Computed values

## bare W(110) slab, methoxo(methyl)bis(methylcyclopentadienyl)hafnium adsorbed on a full inhibitor layer of trimethoxy(propyl)silane (bound by Si(nPr)(OMe)3 → SiC5H13O2* + CH2O* + ½ H2; 2.0 per nm²), 1.48 nm² surface unit cell, gas-phase pressure of 10 Pa
transition-state theory on optB88-vdW//r²SCAN+rVV10 results
remark: not checked against measurements; with estimated vibrations
common logarithm of the fraction of sites occupied by the intact molecule at equilibrium at 250 °C, disregarding reactions: -2.4

## amorphous SiO2 after drying, with exposed, strained Si and a free OH coverage of 1.4 per nm², (tert-butyl)phosphine adsorbed, 1.45 nm² surface unit cell, gas-phase pressure of 10 Pa
transition-state theory on rev-vdW-DF2//r²SCAN+rVV10 results
remark: not checked against measurements; one patch of a glass that a learned potential made; the slab has a lower form
common logarithm of the fraction of sites occupied by the intact molecule at equilibrium at 250 °C, disregarding reactions: -3.0

## a-Si3N4 with 4.3 NH2/nm² and 4.3 NH/nm², 2,2,6,6-tetramethyl-3,5-heptanedione (enol) adsorbed, 2.33 nm² surface unit cell, gas-phase pressure of 10 Pa
transition-state theory on ωB97M-V//r²SCAN+rVV10 results
remark: not checked against measurements; one patch of a glass that a learned potential made; the slab has a lower form
common logarithm of the fraction of sites occupied by the intact molecule at equilibrium at 250 °C, disregarding reactions: -5.5

## bare Ru(0001) slab, HfCl4 adsorbed on a full inhibitor layer of (dimethylamino)trimethylsilane (bound by SiMe3(NMe2) → SiC5H14N* + ½ H2; 1.9 per nm²), less one molecule per cell,, 1.57 nm² surface unit cell, gas-phase pressure of 10 Pa
transition-state theory on r²SCAN+rVV10 results
remark: not checked against measurements; with estimated vibrations
common logarithm of the fraction of sites occupied by the intact molecule at equilibrium at 250 °C, disregarding reactions: 0.0

## a-Al2O3 with an OH site density of 7.2 sites/nm², MoCl5 adsorbed on a full inhibitor layer of methanethiol (bound by MeSH + OH* → CH3S* + H2O; 4.5 per nm²), 1.11 nm² surface unit cell, gas-phase pressure of 10 Pa
transition-state theory on r²SCAN+rVV10 results
remark: not checked against measurements; one patch of a glass that a learned potential made; the slab has a lower form; with estimated vibrations
common logarithm of the fraction of sites occupied by the intact molecule at equilibrium at 400 °C, disregarding reactions: -4.6

## bare Cu(111) slab, chlorotrimethylsilane adsorbed, 0.88 nm² surface unit cell, gas-phase pressure of 10 Pa
transition-state theory on r²SCAN+rVV10 results
common logarithm of the fraction of sites occupied by the intact molecule at equilibrium at 250 °C, disregarding reactions: -6.6

## a-HfO2 with an OH site density of 6.7 sites/nm², (cyclopentadienyl)tris(dimethylamido)hafnium adsorbed on a full inhibitor layer of benzenethiol (bound by PhSH + OH* → C6H5S* + H2O; 4.2 per nm²), 1.19 nm² surface unit cell, gas-phase pressure of 10 Pa
transition-state theory on optB88-vdW//r²SCAN+rVV10 results
remark: not checked against measurements; one patch of a glass that a learned potential made; with estimated vibrations
common logarithm of the fraction of sites occupied by the intact molecule at equilibrium at 250 °C, disregarding reactions: -5.9

## bare Mo(110) slab, H2 adsorbed on a full inhibitor layer of 1,3-dimethylimidazol-2-ylidene (bound by IMe → C5H7N2* + ½ H2; 2.6 per nm²), 1.54 nm² surface unit cell, gas-phase pressure of 10 Pa
transition-state theory on optB88-vdW//r²SCAN+rVV10 results
remark: r2SCAN+rVV10 missed its lab check on layers' densities and losses
common logarithm of the fraction of sites occupied by the intact molecule at equilibrium at 250 °C, disregarding reactions: -7.3

## pristine TiN(100), tricarbonyl(trimethylenemethane)ruthenium adsorbed on a full inhibitor layer of 1,2,4-triazole (bound by triazole → C2H2N3* + ½ H2; 5.6 per nm²), 1.78 nm² surface unit cell, gas-phase pressure of 10 Pa
transition-state theory on optB88-vdW//r²SCAN+rVV10 results
remark: not checked against measurements; with estimated vibrations
common logarithm of the fraction of sites occupied by the intact molecule at equilibrium at 250 °C, disregarding reactions: -7.3

## hydroxylated monoclinic ZrO2 (-111) surface with a bridging OH density of 4.5 nm⁻², bis(ethylcyclopentadienyl)ruthenium adsorbed on a full inhibitor layer of butanal (bound by butanal + H* → C4H9O*; 3.0 per nm²), less one molecule per cell,, 1.33 nm² surface unit cell, gas-phase pressure of 10 Pa
transition-state theory on HSE06-D3(BJ)//r²SCAN+rVV10 results
remark: not checked against measurements; with estimated vibrations
common logarithm of the fraction of sites occupied by the intact molecule at equilibrium at 250 °C, disregarding reactions: -2.6